Calculated properties

Task: estimate the PET-OMat-S (machine-learned potential) result for Ta3Nb2CrC6 (P3m1).
Answer: bulk modulus 274 GPa

Q: What does MACE-MPA-0 (machine-learned potential) give for Ru7GeSi6 (P4/mmm)?
A: The bulk modulus is 301 GPa.

Task: estimate the PET-OMat-S (machine-learned potential) result for SrCd2Sn2 (P2_1/m).
Answer: bulk modulus 39 GPa

Q: What does PET-OMat-S (machine-learned potential) give for Ti4CrN4 (I4/m)?
A: The bulk modulus is 181 GPa.

Task: estimate the PET-MAD-S 1.6+D3(BJ) (machine-learned potential) result for C4H5BrAtN3 (P-1).
Answer: bulk modulus 11 GPa

Q: What does r2SCAN meta-GGA give for Zr5Au3 (P4/mmm)?
A: The bulk modulus is 130 GPa.

Task: estimate the PET-OMat-S (machine-learned potential) result for Mo2Ag2CoAl3 (P4mm).
Answer: bulk modulus 136 GPa

Task: estimate the r2SCAN+rVV10 result for TiZr2S2Se4 (P3m1) (under 0.5 GPa pressure).
Answer: bulk modulus 40 GPa